Simulation summary

crystal; symmetry; case; theory; remark; density of states within about 0.4 eV of the Fermi level [states/eV per atom]
AgCu6; R-3; neutral Cu-on-Ag antisite, 28-atom cell; DFT-PBEsol; -; 0.304
1T-titanium(IV) selenide; -; substitutional iridium impurity at the titanium site, 1/9 substitution; DFT-r2SCAN; doubtful: the average over energy may be far from the value at the Fermi level itself, and can even change the other way; 0.228